DFT results

hybrid DFT (HSE06) run on CdSiN₂ [I4̄2d, no. 122] finished: calculated band gap = 3.01 eV